DFT results

trigonal intermetallic PdAuNiSn$_{2}$ (space group P3m1, No. 156), (11$\bar{2}$0) face, 6.6 Å slab by PBEsol → vacuum work function 4.55 eV
hexagonal magnesium copper phosphide MgCuP (space group P6$_{3}$mc, No. 186), (10$\bar{1}$0) face, 13.7 Å slab by LDA → vacuum work function 4.78 eV
rhombohedral CdInSbS (space group R3m, No. 160), (11$\bar{2}$0) face, 8.8 Å slab by HSE06 → electron affinity 3.65 eV
monoclinic magnesium gold fluoride MgAu$_{2}$F$_{8}$ (space group C2/m, No. 12), two-dimensional structure, 2-layer-thick film by HSE06+D3 → electron affinity 5.56 eV